Simulation summary

With r²SCAN, we obtain for Tl-substituted Σ7 (321)[-111] symmetric tilt GB of fcc Au (one Tl atom per 0.32 nm² of boundary, pulled along its normal at 0 K with the lateral lattice held, 44-site bicrystal 5.1 Å across at its narrowest with boundaries 12 Å apart, strain counted from the clean bicrystal's length) (remark: not fully relaxed) a radius of the largest cavity at a strain of 21%, from its centre to the nearest nucleus of 3.3 Å and a maximum relative lateral slip of neighbor atoms at 21% strain of 4.4 Å.